Simulation summary

orthorhombic SrPb2NpO8 (Cmmm) / DFT-r2SCAN / magnitude of the Np spin magnetic moment with spin-orbit coupling 0.90 Bohr magnetons
monoclinic Ni3Rh4Ir2 (C2/m) / DFT-r2SCAN / magnitude of the Ir spin magnetic moment with spin-orbit coupling 0.16 Bohr magnetons / net spin magnetisation including spin-orbit coupling 3.90 μB per formula unit
monoclinic Rb2Y2UTe6 (C2/m) / r²SCAN+rVV10 / magnitude of the U spin magnetic moment with spin-orbit coupling 2.02 Bohr magnetons
orthorhombic MnIrGa (Pnma) / DFT-r2SCAN / magnitude of the Mn spin magnetic moment with spin-orbit coupling 3.72 Bohr magnetons
monoclinic LiCaPuO5 (C2/c) / DFT-r2SCAN / magnitude of the Pu spin magnetic moment with spin-orbit coupling 0.98 Bohr magnetons
tetragonal K2AcRu2O7 (I4/mmm) / DFT-r2SCAN / magnitude of the Ru spin magnetic moment with spin-orbit coupling 1.17 Bohr magnetons
tetragonal Sc2WMn5B2 (P4/mbm) / DFT-r2SCAN / magnitude of the Sc spin magnetic moment with spin-orbit coupling 0.32 Bohr magnetons / magnitude of the W spin magnetic moment with spin-orbit coupling 0.93 Bohr magnetons / magnitude of the B spin magnetic moment with spin-orbit coupling 0.25 Bohr magnetons / net spin magnetisation including spin-orbit coupling 9.93 μB per formula unit
monoclinic PbCrVO5 (C2/c) / r²SCAN+U / magnitude of the Cr spin magnetic moment with spin-orbit coupling 2.33 Bohr magnetons
monoclinic Rb3TlNp2S6 (C2/m) / r²SCAN+rVV10 / magnitude of the Np spin magnetic moment with spin-orbit coupling 2.70 Bohr magnetons
trigonal Ba3MgRuIrO9 (P-3m1) / DFT-r2SCAN / magnitude of the Ru spin magnetic moment with spin-orbit coupling 1.38 Bohr magnetons / magnitude of the Ir spin magnetic moment with spin-orbit coupling 0.61 Bohr magnetons
trigonal AlSnIrO6 (P-31c) / DFT-r2SCAN / magnitude of the Ir spin magnetic moment with spin-orbit coupling 0.64 Bohr magnetons
orthorhombic UMoB4 (Pbam) / DFT-r2SCAN / magnitude of the U spin magnetic moment with spin-orbit coupling 1.23 Bohr magnetons
tetragonal Ca3Mn2CmO8 (P4mm) / r²SCAN+U / Cm spin moment magnitude (with SOC) 6.06 Bohr magnetons / net spin magnetisation including spin-orbit coupling 0.17 μB per formula unit
tetragonal Hf2MnCoIr2Al2 (P-4m2) / DFT-r2SCAN / magnitude of the Mn spin magnetic moment with spin-orbit coupling 3.68 Bohr magnetons / magnitude of the Co spin magnetic moment with spin-orbit coupling 1.61 Bohr magnetons / net spin magnetisation including spin-orbit coupling 2.11 μB per formula unit
monoclinic USn4Se7 (Cm) / r²SCAN+rVV10 / magnitude of the U spin magnetic moment with spin-orbit coupling 1.70 Bohr magnetons / net spin magnetisation including spin-orbit coupling 1.87 μB per formula unit
UCdBi2 (P4/mmm) / r²SCAN+rVV10 / magnitude of the U spin magnetic moment with spin-orbit coupling 2.47 Bohr magnetons